Simulation summary

RuTaBaAs₂ (I4̄m2, no. 119), substitutional Ga impurity at the As site, 1 of 10 replaced by PET-OMat-S (machine-learned potential) -> substitution energy 1.40 eV
FeSc₂Mg (P4/mmm, no. 123) by LDA (remark: doubtful: it includes the strain energy of another functional's geometry) -> formation energy from the elements -0.19 eV per atom